[DFT-PBE] Si3P4 (space group P6_3/m), pressurized to 1 GPa: average volume per atom = 21.5 A^3/atom